tetragonal FrZnF4 in I4/mcm, tetragonal | r²SCAN | Zn–F nearest-neighbor distance 1.83 Å | Fr–F nearest-neighbor distance 3.13 Å
hexagonal CaNi3Ga2 in P6/mmm, hexagonal | r²SCAN | Ni–Ga nearest-neighbor distance 2.41 Å | Ca–Ga nearest-neighbor distance 3.01 Å
tetragonal CeAuBi2 in P4/nmm, tetragonal | r2SCAN+rVV10 | Au–Bi nearest-neighbor distance 2.97 Å | Bi–Bi nearest-neighbor distance 3.28 Å | Ce–Au nearest-neighbor distance 3.31 Å
SrMg2In3 in Cmcm | r²SCAN | Mg–In nearest-neighbor distance 2.89 Å | In–In nearest-neighbor distance 2.90 Å | Sr–In nearest-neighbor distance 3.34 Å
tetragonal YNiGa5 in P4/mmm, tetragonal | r²SCAN | Ni–Ga nearest-neighbor distance 2.47 Å | Ga–Ga nearest-neighbor distance 2.58 Å | Y–Ga nearest-neighbor distance 2.96 Å
tetragonal Ca2HfPt7P3 in I-4m2, tetragonal | r²SCAN | Pt–P nearest-neighbor distance 2.29 Å | Hf–Pt nearest-neighbor distance 2.83 Å | Pt–Pt nearest-neighbor distance 2.83 Å | Ca–P nearest-neighbor distance 3.02 Å
alpha-Tl4CrI6 | r2SCAN+U+rVV10 | Cr–I nearest-neighbor distance 2.74 Å | Tl–I nearest-neighbor distance 3.43 Å
Dy2RuB6 in Pbam | r²SCAN | B–B nearest-neighbor distance 1.72 Å | Ru–B nearest-neighbor distance 2.34 Å | Dy–B nearest-neighbor distance 2.60 Å